Task: estimate the optB86b-vdW on r2SCAN geometries result for Ag migration by the vacancy mechanism in OsAl [Pm-3m] (on Os's site, paired with a vacancy of Os) (remark: not checked against measurements).
Answer: solute–vacancy binding energy (positive = attractive) 0.25 eV

Q: What does LAK on r2SCAN geometries give for an O vacancy with one H 2.7 Å away (charge 0; as H on metal; the missing O was bonded to 1 In and 3 Zn; the metals nearest to the vacant site are Zn at 1.9 Å, Zn at 2.0 Å, In at 2.2 Å, Zn at 2.2 Å and Zn at 3.1 Å) in a-In–Ga–Zn–O with cation ratio In:Ga:Zn = 5:1:6 (remark: not checked against measurements; a learned potential made the glass; it may ionize in a larger cell; this form is never the stable one in HSE06)?
A: The overall ESR hyperfine broadening from In, Ga and H nuclei (standard deviation σ) is 36.4 mT, the standard deviation of the full EPR spectrum due to In, Ga and H hyperfine splittings excluding the largest-contributing nucleus is 26.6 mT and the spin participation number divided by the number of atoms in the cell (N ≈ 160) is 0.096.